First-principles data

| formula | space group | system | functional | result |
|---|---|---|---|---|
| CaBiO2I | Cmcm | - | r²SCAN | E$_{f}$ -2.05 eV atom⁻¹ |
| Sc$_{2}$Pt$_{2}$Ga$_{3}$Al (010) surface | Cm, no. 8 | 8.4 Å film | r²SCAN | mean nearest-neighbor separation 2.586 Å; geometric slab thickness excluding atomic radii 6.611 Å; minimum atomic pair distance r$_{min}$ 2.497 Å |